Calculated properties

Formula & Symmetry & Theory & Result \\
\hline
Li$_{5}$ON & R$\bar{3}$m, rhombohedral & HSE06 hybrid DFT & calculated energy band gap 2.69 eV \\
LiMnS$_{2}$ & Pnnm, orthorhombic & a test of r²SCAN+rVV10's magnetic order (no splitting calculated) & mean AM spin splitting at the HSE06 level 0.000 eV \\